First-principles data

The (100) surface of tetragonal gallium(III) phosphate in I-4, #82 (4.9 Å thick film) was studied in PBEsol, where its CBM depth below vacuum equals 5.21 eV.
The (100) surface of monoclinic Te5Se in P2, #3 (5.8 Å thick film) was studied in PBE, where its CBM depth below vacuum equals 4.70 eV.
Within PBE, the (11-20) surface of hexagonal Tl3Cl2I in P-6m2, #187 (4.6 Å thick film) is found to have a CBM depth below vacuum of 2.58 eV.
A sheet of InGaSe2 in Cm (1 layer) was studied in PBE0@PBE (remark: doubtful), where its CBM depth below vacuum equals 3.61 eV.
The (100) surface of monoclinic TeSe5 in C2, #5 (21.0 Å thick film) was studied in PBEsol, where its CBM depth below vacuum equals 5.04 eV.
Within r2SCAN, the (11-20) surface of trigonal ordered Ga0.5Al0.5N in P3m1, #156 (9.5 Å thick film) is found to have a CBM depth below vacuum of 3.19 eV.
Within PBE, the (010) surface of monoclinic MnMgS2 in Cm, #8 (3.6 Å thick film) (remark: not the ground state) is found to have a CBM depth below vacuum of 3.99 eV.
Within HSE06@PBE, a nanosheet of antimony orthophosphate is found to have a CBM depth below vacuum of 1.72 eV.
The (11-20) surface of trigonal SnSi2CGe2 in P3m1, #156 (7.6 Å thick film) was studied in HSEsol, where its CBM depth below vacuum equals 4.57 eV.
The (001) surface of baddeleyite titanium(IV) oxide (5.0 Å thick film) was studied in HSE06+D3(BJ)-ATM, where its CBM depth below vacuum equals 4.14 eV. Experimentally, TiO2 (phase not stated) has an electron affinity of 4.1 eV.
Within HSE06@PBE, the (10-10) surface of rhombohedral ordered CsCl0.5Br0.5 in R-3m, #166 (4.4 Å thick film) is found to have a CBM depth below vacuum of 1.61 eV.
A nanosheet of hexagonal aluminium nitride in P-6m2, #187 (number of layers: 2) was studied in LDA (remark: doubtful), where its CBM depth below vacuum equals 3.32 eV. Experimentally, AlN (P63mc) has an electron affinity of 1.9 eV.